Relaxed structures from a DFT study of interstitial Ti in InAl3As4 (P-43m)

They can include metastable forms and reference structures, such as a clean host or a free molecule. Learned potentials proposed many of the starting structures, and made any amorphous part.

A periodic cell (Al18As24In6Ti, charge -1, net moment 5 μB), relaxed in DD-RSH-CAM:
49
Lattice="-5.7807 -5.7807 5.7807 -5.7807 5.7807 5.7807 -5.7807 0 -11.5614" pbc="T T T"
Al -8.68 -0.001 -8.66
As -7.295 1.5 -7.278
Al -8.67 -2.887 -5.783
In -11.558 -0.008 -5.775
In -5.779 -0.01 -5.796
Al -8.672 2.89 -5.782
As -7.277 -1.505 -4.283
As -10.048 1.5 -4.285
As -10.107 -4.194 -4.22
Al -11.628 -2.845 -2.862
Al -14.467 0.024 -2.873
Al -8.661 0 -2.907
Al -2.882 -0.006 -2.897
Al -11.496 2.936 -2.922
Al -5.722 2.851 -2.875
As -13.014 1.586 -1.567
As -7.269 -4.266 -1.516
As -10.034 -1.516 -1.523
As -4.267 -1.509 -1.514
As -7.278 1.5 -1.51
As -10.022 4.303 -1.519
Al -8.657 -2.894 -0.01
Ti -14.449 -0.036 -0.006
In -11.512 -0.01 -0.009
In -5.777 -0.013 -0.006
In -0.046 -0.006 -0.002
Al -8.667 2.895 -0.021
As -10.032 -4.294 1.485
As -7.288 -1.506 1.507
As -1.522 -1.513 1.516
As -10.038 1.515 1.5
As -4.282 1.498 1.505
As -7.291 4.274 1.487
As -13.013 -1.577 1.575
Al -5.783 -2.889 2.901
Al -14.436 0.026 2.868
Al -8.677 -0.005 2.888
Al -5.839 2.85 2.87
Al -11.558 2.892 2.874
As -4.327 4.201 4.201
As -7.305 -4.266 4.274
As -10.045 -1.508 4.284
As -4.28 -1.507 4.276
As -7.311 1.487 4.292
Al -8.673 -2.886 5.798
In -11.558 0.004 5.775
Al -8.683 2.887 5.789
As -7.316 -1.475 7.293
As -10.072 1.513 7.292

A periodic cell (Al18As24In6Ti, charge +1, net moment 3 μB), relaxed in HSE06:
49
Lattice="-5.7807 -5.7807 5.7807 -5.7807 5.7807 5.7807 -5.7807 0 -11.5614" pbc="T T T"
Al -8.633 -0.025 -8.676
As -10.013 -1.509 -7.261
As -7.194 1.441 -7.323
As -10.031 4.261 -7.233
In -11.531 -0.001 -5.775
In -5.736 -0.038 -5.769
Al -8.536 2.787 -5.844
Al -8.644 -2.898 -5.746
As -10.017 -4.323 -4.263
As -13.023 -1.508 -4.259
As -7.245 -1.516 -4.256
As -10.013 1.494 -4.258
As -12.991 4.256 -4.264
Ti -10.072 4.326 -4.315
Al -11.508 -2.9 -2.895
Al -14.425 -0.027 -2.864
Al -8.615 -0.002 -2.862
Al -2.883 -0.015 -2.913
Al -5.748 2.863 -2.859
Al -11.596 2.784 -2.775
As -10.017 -1.514 -1.5
As -4.217 -1.502 -1.478
As -7.234 1.484 -1.479
As -9.99 4.25 -1.486
As -7.187 -4.224 -1.427
As -13.072 1.441 -1.426
Al -8.643 -2.873 0.032
In -11.503 -0.029 0.027
In -5.727 -0.004 0.013
Al -8.603 2.86 0.022
As -10.042 -4.284 1.496
As -13.023 -1.522 1.532
As -7.247 -1.48 1.511
As -10.02 1.496 1.515
As -4.237 1.499 1.525
As -7.236 4.272 1.524
Al -5.726 -2.856 2.873
Al -8.638 0 2.907
Al -11.494 2.904 2.902
Al -5.751 2.871 2.922
Al -14.308 0.076 3.007
As -7.34 -4.183 4.198
As -10.04 -1.495 4.286
As -7.25 1.488 4.292
In -5.898 -5.642 5.645
Al -8.671 -2.858 5.812
In -11.503 -0.008 5.823
Al -8.614 2.871 5.793
As -10.003 1.5 7.316

A periodic cell (Al18As24In6Ti, charge +1, net moment 3 μB), relaxed in DD-RSH-CAM:
49
Lattice="-5.7807 -5.7807 5.7807 -5.7807 5.7807 5.7807 -5.7807 0 -11.5614" pbc="T T T"
Al -8.633 -0.027 -8.676
As -10.01 -1.513 -7.264
As -7.196 1.442 -7.327
As -10.031 4.26 -7.232
In -11.532 -0.002 -5.776
In -5.736 -0.039 -5.769
Al -8.536 2.786 -5.844
Al -8.644 -2.899 -5.746
As -10.017 -4.322 -4.263
As -13.026 -1.511 -4.257
As -7.248 -1.519 -4.253
As -10.01 1.494 -4.256
As -12.991 4.256 -4.264
Ti -10.071 4.325 -4.314
Al -11.508 -2.9 -2.895
Al -14.425 -0.029 -2.862
Al -8.615 -0.003 -2.861
Al -2.883 -0.015 -2.913
Al -5.747 2.863 -2.859
Al -11.594 2.783 -2.775
As -10.014 -1.518 -1.503
As -4.214 -1.505 -1.48
As -7.236 1.487 -1.482
As -9.986 4.247 -1.487
As -7.19 -4.22 -1.429
As -13.074 1.443 -1.429
Al -8.644 -2.873 0.032
In -11.503 -0.029 0.027
In -5.728 -0.003 0.012
Al -8.602 2.86 0.023
As -10.04 -4.282 1.498
As -13.024 -1.525 1.534
As -7.249 -1.482 1.512
As -10.017 1.499 1.518
As -4.234 1.502 1.528
As -7.237 4.27 1.527
Al -5.725 -2.855 2.872
Al -8.638 0 2.908
Al -11.493 2.904 2.903
Al -5.749 2.871 2.924
Al -14.308 0.075 3.007
As -7.345 -4.177 4.192
As -10.038 -1.497 4.283
As -7.253 1.491 4.29
In -5.902 -5.638 5.643
Al -8.672 -2.858 5.811
In -11.503 -0.007 5.823
Al -8.613 2.871 5.794
As -9.999 1.503 7.32
